{"formula": "distrontium silicate", "sg": "P21/m, No. 11", "xc": "DFT (PBEsol)", "volume per atom [Å^3/atom]": 14.6}
{"formula": "Zr2MoAu", "sg": "P4/mmm, No. 123", "xc": "HSE06 hybrid DFT", "softest optical mode frequency at q = 0 (negative if unstable) [cm-1]": 91.08}